## Au2InAlTe4 (I-4, No. 82)
DFT (r2SCAN) results
energy of formation: -0.3 eV/atom